We ran MACE-MPA-0 (machine-learned potential) on MgTe in F-43m (+1.2% uniaxial strain along [110]) and found that its strain-induced change in total energy is 0.483 meV atom⁻¹ and its axial stress under uniaxial loading (tensile positive) is 0.372 GPa.